Task: estimate the r2SCAN with spin–orbit coupling result for tetragonal Tl2TiBrCl5 (space group I4mm).
Answer: VB spin splitting 0.00 meV and spin-splitting energy ΔE (CB) 0.00 meV

Task: estimate the DFT-r2SCAN result for cubic WRu3 (space group Pm-3m).
Answer: DOS at the Fermi level (SOC included) 0.86 per eV per atom and spin-orbit-corrected cohesive energy E_coh 6.48 eV per atom

Q: What does DFT-r2SCAN give for Sc4Pd2CuGa (space group R-3m)?
A: The partial DOS of Sc 3d states at E_F per eV and Sc atom is 0.68, the partial DOS of Pd 4d states at E_F per eV and Pd atom is 0.19, the partial DOS of Cu 3d states at E_F per eV and Cu atom is 0.079, the partial DOS of Ga 4s states at E_F per eV and Ga atom is 0.033 and the partial DOS of Ga 4p states at E_F per eV and Ga atom is 0.29.

Task: estimate the r2SCAN+rVV10 result for hexagonal RbPtP (space group P-6m2).
Answer: color coordinate L* 82, CIELAB a* (+ red, − green) -6, CIELAB yellow-blue coordinate b* 4 and CIELAB chroma C* 7

Q: What does DFT-HSE06 give for CaBiAlO4 (space group Cmcm)?
A: The calculated E_g^dir is 3.49 eV, the calculated E_g (with SOC) is 2.38 eV and the calculated direct gap E_g,dir with spin-orbit coupling included is 2.83 eV.

Q: What does DFT-r2SCAN give for cubic Cs2SrPbF6 (space group Fm-3m)?
A: The formation energy per atom is -3.18 eV per atom.

Q: What does r2SCAN+rVV10 give for Cs2MnTe2 (space group Ibam)?
A: The abs(C_Q) for Mn is 9.01 MHz, the position of the highest-frequency peak in the manganese NQR spectrum is 2.51 MHz, the electric field gradient (EFG) V_zz at tellurium nuclei is -9.61 ×10²¹ V/m² and the EFG asymmetry parameter η at the Te site is 0.12.

Q: What does r2SCAN+U+rVV10 shifted to the HSE06 gap give for monoclinic KHgNiCl6 (space group C2)?
A: The static index of refraction (electronic only) is 2.73, the ε_inf is 7.46, the n(589 nm) is 1.96, the Δn(λ → ∞) is 1.299, the birefringence at a wavelength of 589 nm is 0.612 and the photon energy hν at the 1 per micron onset of direct absorption is 0.66 eV.

Q: What does r2SCAN+U give for cubic Y3Al3Cr2O12 (space group Ia-3d)?
A: The formation energy per atom is -3.41 eV per atom.

Task: estimate the r2SCAN+U result for monoclinic YTi(PO4)2 (space group C2).
Answer: hole effective mass along the b axis 3.8 mₑ and effective mass of holes in the c direction 6.5 mₑ

Q: What does DFT-r2SCAN give for tetragonal ThTiO4 (space group I41/amd)?
A: The Ti–O nearest-neighbor distance is 1.81 Å and the Th–O nearest-neighbor distance is 2.36 Å.

Task: estimate the DFT-r2SCAN result for NiZnSn (space group P4/nmm).
Answer: real part of the dielectric function at 633 nm 0.86 and absorptive part ε_2 of the complex permittivity for 633 nm light 15